DFT results

According to PBE+D4, ordered InP₀.₅As₀.₅ (P-4m2, tetragonal) has a Hill shear modulus of 27.96 GPa, a Hill-averaged Young's modulus of 72.53 GPa, an elastic tensor component C11 of 103.6 GPa, an elastic tensor component C12 of 28.00 GPa, an elastic tensor component C13 of 47.45 GPa and an elastic tensor component C33 of 83.04 GPa.